MoPt (Pmma), (001) surface
functional: r²SCAN
work function: 5.15 eV

CaV5O7 (calcium vanadium oxide) (P21), (10-1) surface plane
functional: r2SCAN+U
remark: with the H2O split
adsorption energy of H2O on a metal or metalloid ion: -2.62 eV

Pb5Bi4 (C2/m), neutral Pb vacancy
functional: r2SCAN+rVV10
change of the net moment by a vacancy: 0.00 μB

Cu2B2SeS3 (C2)
functional: HSE06
computed band gap: 2.57 eV

Ag16Hg8Ge7RuS32 (P1)
functional: r²SCAN
energy of formation: -0.28 eV/atom

Gd4Zr3O12 (gadolinium zirconium oxide) (P-1)
functional: r²SCAN
volume: 13.7 Å³/atom

Mg3HgS4 (magnesium mercury sulfide) (I-42m)
functional: r2SCAN+rVV10
bulk modulus: 61 GPa

ZrAsS (Immm), (011) surface plane
functional: the study of adsorption in HSE06 (starting from r2SCAN+rVV10's structures)
adsorption energy of H by HSE06: 0.42 eV

TmCoB (P4/nmm)
functional: r²SCAN
remark: 4f moments left out
net moment: 0.00 μB/atom

MgNi4O8 (R-3m), (0001) surface
functional: r2SCAN+U
adsorption energy of H on an anion: -1.68 eV

Mn11Pd21 intermetallic (P4/mmm)
functional: PBEsol
shear modulus: 76 GPa
Young's modulus: 199 GPa

Ba4Mn3TiO12 (barium manganese titanium oxide) (R-3m)
functional: r²SCAN
largest atomic moment: 2.45 μB
magnetisation: 0.00 T
lead of parallel spins over the best other order: -52 meV per magnetic atom

Sc5As4Te (P63/mmc), (0001) surface plane
functional: r2SCAN+rVV10
work function: 4.50 eV

LiPt6Zn2 intermetallic (P42/mnm)
functional: r²SCAN
shear modulus: 71 GPa
Young's modulus: 188 GPa

YAl (Cmcm)
functional: r²SCAN
volume: 25.6 Å³/atom

CaNiAl4 intermetallic (Pmma)
functional: r²SCAN
density: 3.28 g/cm³
cohesive energy: 3.97 eV/atom
states at Fermi level: 0.215 per eV per atom

HgCd4Te5 (mercury cadmium telluride) (I-4m2), (001) surface plane
functional: r2SCAN+rVV10
ionization energy: 5.55 eV

Cu2NiO3 (copper nickel oxide) (Pmmn), (021) surface plane
functional: r²SCAN
surface energy: 0.91 J/m2

Cu2ZnSiTe3S (Cm), (221) surface plane
functional: r²SCAN
surface energy: 0.38 J/m2

ZnAlAsS (Pmn21)
functional: r²SCAN
energy of formation: -0.81 eV/atom

BaLa3Se4 (barium lanthanum selenide) (P63/mmc)
functional: r2SCAN+rVV10
net moment: 0.00 μB/atom

Bi2MgO6 (P42/mnm)
functional: r2SCAN+rVV10
density: 7.88 g/cm³
energy above competing phases: 13 meV/atom
cohesive energy: 4.12 eV/atom

In4SnSe8 (I-4)
functional: r2SCAN+rVV10
volume: 29.3 Å³/atom

BiScO3 (bismuth scandium oxide) (R3c)
functional: r2SCAN, of the electrons alone, at long wavelengths
refractive index: 2.331
birefringence: 0.070

ScInN2 (Pmc21)
functional: r²SCAN
shear modulus: 48 GPa
Young's modulus: 129 GPa

Ba2TaS4 (I4/mmm)
functional: r2SCAN+rVV10
volume: 25.7 Å³/atom

CaSbS2Br (C2/m), (001) surface plane
functional: r2SCAN+rVV10
surface energy: 0.30 J/m2

Be31CoO32 (beryllium cobalt oxide) (Fmm2)
functional: r²SCAN
energy of formation: -2.88 eV/atom

CuAu-I ordered InGaAs2
functional: r2SCAN+rVV10
elongation of the equilibrium shape: 1
flatness of the equilibrium shape: 1
share of the equilibrium shape on its main form of face: 63 %
mean surface energy of the equilibrium shape: 0.752 J/m²
formation energy of a 5 nm particle: -0.224 eV per atom
sphericity of the equilibrium shape: 0.92

In7V8WO32 (indium vanadium tungsten oxide) (C2/m)
functional: r²SCAN
bulk modulus: 89 GPa

Ag2In2Te3S (C2)
functional: HSE06
computed least direct gap: 1.06 eV
computed band gap with spin-orbit coupling: 0.91 eV

Ta3MnFe8 intermetallic (R3m)
functional: r²SCAN
net moment: 1.64 μB/atom